Calculated properties

At the DFT-r2SCAN level, Ta2Zn3Al14Si (#166) shows a volume of 15.7 Å³/atom.

According to DFT-r2SCAN, ScAsS (Pnma) has a volume of 19.8 Å³/atom.

According to r2SCAN+U, CaThV2O8 (#15) has a volume of 14.2 Å³/atom.

According to DFT-HSE06, Tl4GeSe4 (#114) has a volume of 34.3 Å³/atom.

According to DFT-r2SCAN, DyThNi4 (#47) has a volume of 17.5 Å³/atom.

According to DFT-r2SCAN, Y5Mg4In17Sn4N30 (P3) has a volume of 15.3 Å³/atom.

At the DFT-r2SCAN level, Th(CN2)2 (#70) shows a volume of 13.1 Å³/atom.

According to r2SCAN+rVV10, K3NbO4 (#2) has a volume of 15.8 Å³/atom.

At the DFT-r2SCAN level, CaLaAgSeS2 (Pnma) shows a volume of 23.4 Å³/atom.

At the DFT-r2SCAN level, LiTlTe2 (#122) shows a volume of 34.5 Å³/atom.

At the r2SCAN+rVV10 level, LiCuGa2 (#225) shows a volume of 13.5 Å³/atom.

According to r2SCAN+U, Sr3NiO4 (#47) has a volume of 14.9 Å³/atom.